DFT results

Pt1 V1 (space group P4/mmm), -1% equibiaxial strain in (001) by HSE06 hybrid DFT -> theoretical electronic band gap 0.00 eV
Bi1 Hf2 N1 (space group P6_3/mmc) by DFT (PBEsol) -> theoretical electronic band gap 0.00 eV